Task: estimate the r²SCAN result for Bi2FeO6 [C2/c].
Answer: heat of formation -1.14 eV/atom

In the lab, MnF2 (P42/mnm) shows a formation enthalpy of -190 kcal/mol (298 K).
Q: What does r2SCAN+U give for MnF2 [Pbcn]?
A: The heat of formation is -2.95 eV/atom.

Q: What does HSE06 give for orthorhombic Y2TiO5 [Pnma]?
A: The heat of formation is -3.60 eV/atom.

Q: What does r²SCAN give for Sm3IrGe2 [Pnma]?
A: The heat of formation is -0.96 eV/atom.

Task: estimate the r²SCAN result for Mn3PaO6 [P1].
Answer: heat of formation -2.58 eV/atom

Task: estimate the r²SCAN result for MnCoSb [P63/mmc] (no spin).
Answer: heat of formation 0.55 eV/atom

As measured, As2S5 (phase not stated) has a formation enthalpy of -146 kJ/mol (298 K).
Q: What does r2SCAN+rVV10 give for As2S5 [Fdd2]?
A: The heat of formation is -0.08 eV/atom.

Task: estimate the r²SCAN result for D023 MnPd3 [I4/mmm].
Answer: heat of formation -0.37 eV/atom

Q: What does r²SCAN give for FeCo5Ga2 [P4/mmm]?
A: The heat of formation is -0.18 eV/atom.

Q: What does r²SCAN give for spinel MnRh2O4?
A: The heat of formation is -1.24 eV/atom.

Task: estimate the r²SCAN result for NiGeP [P2_1/c].
Answer: heat of formation -0.28 eV/atom

Q: What does HSE06 give for Bi2(SO3)2(SO4) [C2/c]?
A: The heat of formation is -1.26 eV/atom.

Task: estimate the r²SCAN result for Ba4Fe4O11 [P1].
Answer: heat of formation -2.29 eV/atom

Task: estimate the r²SCAN result for Y4MnGa12 [Im-3m].
Answer: heat of formation -0.57 eV/atom

Q: What does r²SCAN give for TiPt8 [I4/mmm]?
A: The heat of formation is -0.49 eV/atom.

Task: estimate the r2SCAN+rVV10 result for LiScSe2 [R-3m].
Answer: heat of formation -1.84 eV/atom

Q: What does r²SCAN give for Dy3Ni2Ga3 [Cmcm]?
A: The heat of formation is -0.67 eV/atom.

Task: estimate the r²SCAN result for ZrCuSn [Pnma].
Answer: heat of formation -0.43 eV/atom

Task: estimate the r²SCAN result for half-Heusler ScPtSb [F-43m].
Answer: heat of formation -1.31 eV/atom

Task: estimate the r2SCAN+rVV10 result for Rh4Zn3As [Im-3m].
Answer: heat of formation -0.49 eV/atom

Task: estimate the GGA-PBEsol result for Ti3Sn [Pm-3m].
Answer: heat of formation -0.30 eV/atom

Experimentally, Mn3Si (Fm-3m) has a formation enthalpy of -114 kJ/mol, or -0.295 eV/atom (298 K).
Q: What does r²SCAN give for Mn3Si [I4/mmm]?
A: The heat of formation is -0.28 eV/atom.

Task: estimate the r2SCAN+rVV10 result for wurtzite-derived Mg2PN3.
Answer: heat of formation -1.18 eV/atom

Task: estimate the r²SCAN result for CsCu2Sb2 [C2/m] (no spin).
Answer: heat of formation -0.24 eV/atom